DFT results

pristine Mo(100) after an uptake of 2.5 Cl atoms nm⁻², recoil ejection of MoCl from the surface, whole MoCl group kicked away from the surface along its normal, ligands shared with neighbours included, 9 Mo-Mo and 1 Cl-Mo surface bonds, Mo 2.12 Å below the topmost atom, 0.79 nm² slab cell at 0 K, single trajectory, 8.093 eV recoil | r²SCAN molecular dynamics | atomic-sphere magnetic moment of the MoCl group at t = 15.98 fs: 0.00 Bohr magnetons | atomic-sphere magnetic moment of the MoCl group at t = 33.83 fs: 2.59 Bohr magnetons | atomic-sphere magnetic moment of the MoCl group at t = 54.13 fs: 3.20 Bohr magnetons | atomic-sphere magnetic moment of the MoCl group at t = 77.26 fs: 3.55 Bohr magnetons | atomic-sphere magnetic moment of the MoCl group at t = 102.59 fs: 3.81 Bohr magnetons | atomic-sphere magnetic moment of the MoCl group at t = 137.41 fs: 3.92 Bohr magnetons